Relaxed structures from a DFT study of Zn on Al's site at the Sb core of the 30° Shockley partial in AlSb (F-43m)

They can include metastable forms and reference structures, such as a clean host or a free molecule. Learned potentials proposed many of the starting structures, and made any amorphous part.

The defect in the dipole's cell (Al287Sb288Zn, charge -2, net moment 1 μB), relaxed in r2SCAN:
576
Lattice="23.3494 -21.4254 1.0394 22.1577 21.4254 -0.9375 0 0 17.4789" pbc="T T T"
Sb 13.61 10.247 -0.404
Al 16.151 11.128 -0.266
Al 31.297 11.148 -0.325
Sb 18.725 6.677 -0.218
Sb 26.309 6.671 -0.179
Al 21.252 7.559 -0.179
Al 28.824 7.559 -0.236
Sb 21.228 10.235 -0.191
Sb 28.792 10.23 -0.238
Al 23.753 11.124 -0.183
Sb 16.181 13.811 -0.235
Al 18.72 14.697 -0.155
Al 26.277 14.692 -0.173
Al 26.381 3.999 -0.12
Sb 23.756 13.799 -0.142
Sb 18.786 17.373 -0.06
Sb 26.302 17.366 -0.087
Al 16.538 0.431 0.041
Al 24.005 0.434 0.033
Al 21.325 18.282 -0.03
Sb 14.092 -0.492 0.068
Al 14.15 -3.141 0.297
Al 29.268 -3.116 0.251
Sb 31.911 -7.558 0.42
Sb 34.463 -3.907 0.415
Al 11.691 -6.851 0.5
Al 34.444 -6.612 0.522
Sb 11.718 -4.228 0.505
Sb 9.141 -7.626 0.649
Al 6.652 -3.148 0.785
Al 37.025 -3.064 0.911
Sb 6.683 -0.46 0.981
Al 4.242 0.482 1.065
Sb 44.875 -0.462 1.177
Al 42.384 0.449 1.238
Sb 4.609 3.142 1.327
Sb 37.192 -0.404 1.369
Al 7.189 3.998 1.402
Sb 7.24 6.684 1.5
Al 37.578 4.081 1.619
Sb 37.621 6.742 1.66
Al 9.793 7.547 1.693
Sb 12.436 3.057 1.8
Sb 35.07 3.261 1.811
Al 32.586 7.624 1.807
Sb 32.57 10.282 1.835
Al 12.343 11.17 1.756
Al 14.96 3.987 1.932
Sb 14.907 6.673 1.858
Sb 30.093 6.681 1.94
Sb 17.428 10.242 1.932
Sb 10.436 -0.67 1.999
Al 30.156 4.006 2.004
Sb 22.526 6.672 2.014
Al 17.44 7.561 1.953
Al 25.045 7.559 2.006
Sb 25.015 10.232 1.997
Al 19.96 11.127 1.992
Al 27.533 11.121 1.955
Sb 19.977 13.805 2.033
Sb 27.527 13.79 1.993
Sb 32.739 -0.45 2.119
Sb 20.074 3.113 2.057
Sb 27.651 3.109 2.068
Al 22.592 3.998 2.075
Al 22.506 14.698 2.053
Sb 22.557 17.374 2.147
Al 25.083 18.283 2.124
Sb 25.303 -0.458 2.217
Al 12.844 0.419 2.2
Al 20.251 0.443 2.231
Al 27.811 0.437 2.18
Sb 17.759 -0.454 2.265
Sb 20.395 -18.296 2.399
Al 22.917 -17.39 2.363
Sb 22.991 -14.714 2.444
Al 22.99 -6.687 2.447
Sb 22.929 -4.015 2.372
Al 17.879 -3.125 2.396
Al 25.448 -3.129 2.378
Al 17.974 -13.803 2.507
Al 25.522 -13.824 2.455
Sb 17.978 -11.134 2.533
Sb 25.547 -11.146 2.483
Al 28.081 -10.261 2.532
Al 20.495 -10.247 2.484
Sb 20.472 -7.575 2.464
Sb 28.072 -7.582 2.5
Al 15.429 -6.709 2.544
Sb 15.386 -4.044 2.485
Sb 30.563 -4.009 2.479
Al 33.089 -3.075 2.531
Al 30.605 -6.687 2.58
Al 10.415 -3.276 2.622
Al 35.053 0.722 2.619
Sb 33.164 -11.178 2.687
Al 12.942 -10.293 2.671
Sb 12.932 -7.639 2.7
Sb 35.715 -7.555 2.739
Al 7.883 -6.745 2.85
Sb 7.894 -4.086 2.92
Al 38.264 -6.701 2.98
Al 8.175 0.434 3.042
Sb 38.322 -4.021 3.072
Al 40.885 -3.143 3.174
Sb 3.051 -0.46 3.247
Al 0.569 0.458 3.307
Sb 41.143 -0.474 3.407
Al 38.649 0.4 3.509
Sb 8.507 3.073 3.575
Sb 38.799 3.101 3.754
Al 11.093 3.902 3.926
Sb 11.074 6.613 3.905
Al 36.367 7.617 3.865
Al 33.867 4.184 4.007
Sb 33.828 6.822 3.999
Al 13.609 7.547 4.019
Sb 13.611 10.247 3.966
Al 31.311 11.149 4.041
Al 28.832 7.573 4.13
Sb 28.799 10.243 4.13
Al 16.15 11.134 4.106
Sb 16.173 13.82 4.14
Sb 16.259 3.108 4.163
Sb 31.424 3.11 4.177
Al 18.786 3.997 4.224
Al 26.382 4 4.247
Sb 18.724 6.675 4.153
Sb 26.318 6.674 4.189
Al 21.252 7.56 4.192
Sb 21.232 10.237 4.178
Al 23.757 11.129 4.186
Sb 23.77 13.805 4.225
Al 18.714 14.699 4.221
Al 26.293 14.703 4.195
Al 31.519 0.414 4.329
Sb 23.872 3.109 4.271
Sb 18.772 17.376 4.323
Sb 26.345 17.38 4.276
Al 21.311 18.281 4.347
Sb 21.538 -0.453 4.415
Sb 29.02 -0.458 4.41
Al 16.441 0.439 4.413
Al 24.038 0.438 4.395
Sb 24.161 -18.289 4.542
Al 21.658 -3.124 4.549
Sb 13.937 -0.474 4.49
Al 19.143 -17.399 4.601
Al 26.704 -17.389 4.559
Sb 26.781 -14.711 4.643
Al 21.733 -13.823 4.637
Sb 24.259 -7.58 4.642
Sb 19.15 -4.018 4.582
Sb 26.73 -4.022 4.587
Al 29.254 -3.121 4.629
Sb 19.214 -14.72 4.675
Al 29.327 -13.832 4.714
Sb 21.751 -11.145 4.666
Sb 29.36 -11.145 4.73
Al 16.721 -10.252 4.731
Al 24.276 -10.256 4.665
Sb 16.699 -7.586 4.719
Al 19.208 -6.688 4.651
Al 26.787 -6.697 4.67
Al 14.108 -3.142 4.653
Sb 14.214 -11.155 4.833
Al 31.901 -10.254 4.848
Sb 31.915 -7.557 4.789
Sb 34.481 -3.906 4.78
Al 11.647 -6.706 4.868
Al 34.45 -6.613 4.888
Sb 11.611 -4.031 4.874
Sb 9.139 -7.612 5.019
Al 6.715 -3.144 5.151
Al 35.111 0.721 5.235
Al 37.064 -3.098 5.261
Sb 6.937 -0.462 5.268
Al 4.425 0.452 5.379
Sb 44.815 -0.461 5.575
Al 42.32 0.449 5.647
Sb 37.423 -0.472 5.719
Sb 4.639 3.126 5.685
Al 7.21 3.984 5.76
Sb 7.252 6.675 5.856
Al 37.604 4.084 5.958
Sb 37.629 6.744 6.027
Sb 35.113 3.237 6.135
Al 9.802 7.536 6.06
Al 12.343 11.17 6.127
Sb 12.413 3.055 6.192
Sb 14.903 6.666 6.234
Al 32.58 7.639 6.211
Sb 32.567 10.294 6.22
Al 14.948 3.978 6.319
Al 30.146 4.013 6.342
Sb 30.088 6.689 6.31
Al 17.438 7.558 6.324
Sb 17.428 10.239 6.3
Al 27.534 11.121 6.327
Sb 20.078 3.114 6.429
Sb 27.643 3.111 6.438
Al 22.597 3.998 6.446
Sb 22.528 6.673 6.383
Al 25.047 7.559 6.373
Sb 25.015 10.232 6.367
Al 19.962 11.125 6.36
Sb 19.985 13.803 6.398
Sb 27.526 13.79 6.368
Al 22.514 14.7 6.419
Sb 32.957 -0.39 6.472
Sb 22.575 17.376 6.506
Al 25.104 18.289 6.481
Sb 17.756 -0.453 6.593
Sb 25.274 -0.461 6.608
Al 20.252 0.443 6.574
Al 27.77 0.438 6.581
Al 22.909 -17.391 6.738
Sb 22.925 -4.017 6.749
Al 12.661 0.413 6.668
Sb 20.382 -18.296 6.773
Sb 22.988 -14.714 6.815
Al 25.518 -13.819 6.828
Sb 20.47 -7.575 6.84
Al 22.988 -6.689 6.821
Sb 15.372 -4.03 6.838
Sb 30.588 -3.987 6.843
Al 17.871 -3.124 6.753
Al 25.443 -3.131 6.753
Al 17.98 -13.801 6.875
Sb 17.98 -11.133 6.908
Sb 25.549 -11.14 6.853
Al 28.084 -10.255 6.904
Al 20.496 -10.246 6.857
Sb 28.082 -7.573 6.869
Al 15.424 -6.699 6.902
Al 30.617 -6.67 6.947
Al 33.12 -3.04 6.888
Al 12.937 -10.277 7.018
Sb 12.923 -7.62 7.019
Sb 33.168 -11.186 7.054
Sb 35.711 -7.555 7.111
Al 10.396 -3.231 7.143
Al 7.88 -6.741 7.229
Sb 7.885 -4.085 7.32
Al 38.258 -6.697 7.361
Sb 38.304 -4.015 7.469
Sb 3.127 -0.452 7.548
Al 40.865 -3.134 7.556
Sb 10.431 -0.641 7.585
Al 0.632 0.455 7.629
Al 8.064 0.452 7.557
Sb 41.051 -0.457 7.826
Al 38.548 0.476 7.966
Sb 8.475 3.095 7.965
Sb 38.784 3.15 8.137
Al 36.363 7.621 8.23
Al 11.073 3.897 8.323
Al 33.865 4.062 8.349
Sb 11.069 6.61 8.281
Sb 13.611 10.246 8.336
Sb 33.853 6.733 8.356
Al 13.603 7.546 8.394
Al 31.297 11.159 8.415
Sb 16.268 3.106 8.538
Sb 31.389 3.137 8.534
Sb 18.727 6.68 8.524
Al 28.825 7.563 8.503
Sb 21.231 10.239 8.549
Sb 28.794 10.235 8.502
Al 16.152 11.128 8.475
Sb 16.183 13.812 8.505
Al 31.604 0.475 8.616
Sb 23.869 3.107 8.645
Al 18.787 4.003 8.595
Al 26.381 4 8.62
Sb 26.31 6.673 8.561
Al 21.254 7.562 8.562
Al 23.756 11.129 8.556
Sb 23.764 13.804 8.597
Al 18.723 14.698 8.585
Al 26.285 14.703 8.567
Sb 29.098 -0.449 8.744
Sb 18.792 17.374 8.679
Sb 26.324 17.377 8.651
Al 21.332 18.282 8.707
Sb 14.053 -0.466 8.825
Sb 21.494 -0.452 8.792
Al 16.523 0.437 8.78
Al 24 0.435 8.775
Sb 24.177 -18.291 8.902
Al 26.72 -17.395 8.916
Al 21.641 -3.123 8.918
Al 19.145 -17.393 8.979
Sb 19.214 -14.715 9.048
Sb 26.789 -14.715 9.004
Al 21.734 -13.821 9.009
Sb 21.756 -11.144 9.037
Al 24.28 -10.254 9.036
Sb 24.266 -7.577 9.011
Al 19.193 -6.684 9.021
Al 26.794 -6.691 9.038
Sb 19.13 -4.012 8.952
Sb 26.741 -4.015 8.954
Al 14.114 -3.14 9.027
Al 29.268 -3.116 8.991
Al 29.335 -13.843 9.077
Sb 29.362 -11.153 9.096
Al 16.709 -10.249 9.099
Sb 16.681 -7.58 9.088
Sb 14.193 -11.137 9.2
Al 31.901 -10.257 9.212
Sb 31.911 -7.559 9.158
Al 11.685 -6.808 9.247
Sb 34.463 -3.907 9.154
Al 34.444 -6.613 9.261
Sb 11.676 -4.181 9.257
Sb 9.142 -7.614 9.391
Al 6.678 -3.121 9.532
Al 37.024 -3.065 9.65
Sb 6.767 -0.437 9.724
Al 4.303 0.468 9.79
Sb 44.892 -0.462 9.912
Al 42.397 0.447 9.976
Sb 37.19 -0.404 10.109
Sb 4.618 3.136 10.064
Al 7.195 3.993 10.149
Sb 7.244 6.682 10.236
Al 37.578 4.082 10.357
Sb 37.62 6.743 10.396
Al 9.796 7.545 10.431
Sb 35.07 3.261 10.55
Al 32.586 7.628 10.546
Al 12.344 11.171 10.496
Sb 12.426 3.048 10.568
Sb 14.905 6.671 10.603
Sb 32.569 10.287 10.573
Al 14.948 3.983 10.689
Al 30.156 4.008 10.744
Sb 30.094 6.683 10.679
Al 17.438 7.561 10.695
Al 25.044 7.559 10.746
Sb 17.428 10.242 10.673
Sb 25.014 10.232 10.737
Al 19.961 11.128 10.731
Al 27.532 11.123 10.695
Sb 27.526 13.791 10.734
Sb 20.071 3.113 10.803
Sb 27.651 3.11 10.808
Al 22.589 3.997 10.817
Sb 22.524 6.672 10.754
Sb 19.98 13.806 10.772
Al 22.509 14.701 10.792
Sb 10.378 -0.647 10.886
Sb 32.74 -0.451 10.858
Al 27.81 0.437 10.919
Sb 22.566 17.377 10.885
Al 25.094 18.287 10.861
Sb 25.302 -0.458 10.956
Sb 17.728 -0.448 11.014
Al 12.777 0.4 11.008
Al 20.227 0.442 10.97
Sb 20.4 -18.298 11.137
Al 22.923 -17.393 11.101
Sb 22.927 -4.014 11.111
Al 17.861 -3.119 11.134
Al 25.447 -3.128 11.117
Sb 22.995 -14.716 11.182
Al 17.974 -13.802 11.246
Al 25.525 -13.826 11.194
Sb 25.549 -11.147 11.222
Al 20.494 -10.246 11.223
Sb 20.47 -7.574 11.202
Sb 28.074 -7.584 11.238
Al 22.989 -6.687 11.186
Sb 15.363 -4.025 11.222
Sb 30.564 -4.01 11.218
Sb 17.978 -11.133 11.272
Al 28.083 -10.264 11.27
Al 15.417 -6.691 11.281
Al 30.606 -6.688 11.318
Al 33.09 -3.075 11.27
Sb 33.166 -11.179 11.422
Al 12.936 -10.272 11.413
Sb 12.918 -7.613 11.448
Al 10.402 -3.219 11.418
Al 35.053 0.722 11.358
Sb 35.716 -7.554 11.477
Al 7.88 -6.737 11.594
Al 38.265 -6.701 11.719
Sb 7.894 -4.082 11.671
Sb 38.324 -4.021 11.81
Al 40.888 -3.144 11.911
Al 8.194 0.436 11.884
Sb 3.086 -0.456 11.978
Al 0.595 0.455 12.04
Sb 41.147 -0.473 12.141
Al 38.651 0.4 12.245
Sb 8.501 3.09 12.329
Sb 38.801 3.101 12.491
Sb 11.071 6.619 12.643
Al 36.367 7.617 12.6
Al 11.091 3.908 12.702
Al 33.867 4.184 12.745
Sb 33.828 6.822 12.737
Sb 13.611 10.249 12.706
Al 13.604 7.549 12.763
Al 16.149 11.136 12.846
Al 31.311 11.149 12.781
Sb 16.246 3.1 12.913
Sb 31.424 3.11 12.915
Sb 18.72 6.672 12.895
Sb 26.318 6.673 12.928
Al 21.247 7.558 12.932
Al 28.831 7.572 12.869
Sb 21.229 10.235 12.918
Sb 28.799 10.243 12.869
Al 23.754 11.127 12.926
Sb 16.174 13.821 12.879
Al 26.289 14.701 12.936
Sb 23.871 3.108 13.011
Al 18.77 3.992 12.968
Al 26.381 3.999 12.986
Sb 23.766 13.803 12.966
Al 18.714 14.7 12.959
Sb 26.338 17.378 13.021
Sb 21.531 -0.453 13.148
Sb 29.02 -0.459 13.148
Al 24.032 0.437 13.13
Al 31.519 0.414 13.067
Sb 18.773 17.377 13.061
Al 21.312 18.282 13.082
Al 16.383 0.422 13.169
Sb 24.166 -18.291 13.28
Al 19.145 -17.399 13.338
Al 26.709 -17.392 13.294
Sb 19.143 -4.015 13.316
Sb 26.73 -4.023 13.325
Al 21.651 -3.124 13.285
Sb 13.88 -0.451 13.301
Sb 19.215 -14.72 13.413
Sb 26.785 -14.712 13.381
Al 21.734 -13.823 13.374
Sb 21.752 -11.146 13.404
Al 24.277 -10.257 13.402
Sb 24.259 -7.581 13.38
Al 19.205 -6.685 13.388
Al 26.788 -6.698 13.408
Al 14.095 -3.1 13.398
Al 29.254 -3.122 13.367
Al 29.33 -13.833 13.452
Sb 29.362 -11.146 13.468
Al 16.719 -10.246 13.467
Sb 16.695 -7.58 13.451
Sb 31.916 -7.557 13.527
Sb 34.482 -3.906 13.519
Sb 14.214 -11.155 13.565
Al 31.903 -10.255 13.584
Al 11.639 -6.684 13.631
Al 34.451 -6.612 13.627
Sb 11.601 -4.008 13.659
Sb 9.139 -7.614 13.759
Al 6.707 -3.149 13.897
Al 37.065 -3.098 13.999
Al 35.112 0.721 13.973
Sb 6.907 -0.469 14.06
Al 4.409 0.454 14.149
Sb 44.82 -0.46 14.304
Al 42.323 0.449 14.38
Sb 4.633 3.13 14.429
Sb 37.424 -0.471 14.456
Al 7.201 3.995 14.502
Sb 7.249 6.683 14.601
Al 37.605 4.083 14.695
Sb 37.63 6.743 14.762
Al 9.801 7.544 14.797
Sb 12.384 3.007 14.929
Sb 35.114 3.238 14.873
Al 32.58 7.635 14.949
Al 12.343 11.172 14.866
Sb 14.897 6.657 14.972
Sb 30.088 6.686 15.048
Sb 17.426 10.237 15.039
Sb 32.568 10.29 14.958
Al 14.894 3.963 15.05
Al 30.146 4.011 15.081
Sb 22.526 6.67 15.122
Al 17.429 7.554 15.063
Al 25.045 7.556 15.112
Sb 25.011 10.228 15.106
Al 19.959 11.123 15.1
Al 27.53 11.114 15.066
Sb 19.981 13.801 15.138
Sb 27.518 13.781 15.108
Sb 32.958 -0.39 15.211
Sb 20.076 3.112 15.167
Sb 27.643 3.11 15.177
Al 22.593 3.996 15.185
Al 22.509 14.697 15.158
Sb 22.565 17.374 15.247
Al 25.09 18.287 15.222
Sb 17.758 -0.454 15.325
Sb 25.273 -0.462 15.343
Al 20.25 0.44 15.311
Al 27.769 0.437 15.318
Sb 20.383 -18.296 15.511
Al 22.91 -17.391 15.474
Sb 22.924 -4.017 15.484
Al 17.869 -3.122 15.492
Al 25.442 -3.131 15.49
Zn 12.658 0.42 15.497
Sb 22.989 -14.714 15.553
Al 17.98 -13.801 15.611
Al 25.519 -13.819 15.564
Sb 17.98 -11.132 15.643
Sb 25.549 -11.14 15.591
Al 28.085 -10.255 15.642
Al 20.496 -10.246 15.594
Sb 20.469 -7.575 15.575
Sb 28.082 -7.573 15.608
Al 15.428 -6.696 15.64
Al 22.988 -6.689 15.558
Sb 15.373 -4.031 15.568
Sb 30.589 -3.987 15.582
Al 33.12 -3.04 15.627
Al 30.617 -6.671 15.686
Sb 33.166 -11.18 15.793
Al 12.94 -10.29 15.755
Sb 12.932 -7.637 15.752
Sb 35.711 -7.553 15.851
Al 10.372 -3.237 15.946
Al 7.872 -6.759 15.967
Al 38.258 -6.696 16.1
Sb 7.869 -4.106 16.065
Sb 38.304 -4.014 16.208
Al 40.865 -3.133 16.294
Sb 3.094 -0.454 16.298
Al 8.008 0.446 16.348
Al 0.608 0.458 16.373
Sb 10.396 -0.632 16.542
Sb 41.051 -0.456 16.561
Al 38.548 0.476 16.703
Sb 8.462 3.094 16.706
Sb 38.783 3.15 16.876
Al 11.07 3.91 17.023
Sb 11.061 6.62 17.023
Al 36.366 7.613 16.968
Al 33.865 4.06 17.089
Sb 33.853 6.73 17.096
Al 13.599 7.547 17.127
Sb 16.26 3.098 17.26
Sb 31.389 3.136 17.274
Al 18.778 3.999 17.329
Al 31.604 0.474 17.355
Sb 23.87 3.106 17.382
Sb 21.501 -0.454 17.526
Sb 29.096 -0.449 17.483
Sb 24.169 -18.289 17.644
Al 19.144 -17.392 17.717
Al 26.712 -17.391 17.655
Sb 26.785 -14.712 17.745
Al 21.733 -13.82 17.747
Sb 24.265 -7.577 17.749
Sb 19.136 -4.016 17.687
Sb 26.74 -4.015 17.692
Al 21.644 -3.124 17.656
Sb 19.213 -14.714 17.786
Al 29.332 -13.838 17.818
Sb 21.755 -11.143 17.775
Sb 29.361 -11.15 17.838
Al 16.711 -10.253 17.836
Al 24.28 -10.253 17.774
Sb 16.686 -7.584 17.823
Al 19.197 -6.687 17.759
Al 26.794 -6.691 17.777
Sb 14.198 -11.148 17.936
Al 31.9 -10.255 17.953
